LiTl2GaF6 (P-3m1), (11-20) surface, 11.7 Å film by PBEsol -> surface energy γ 0.10 J m⁻²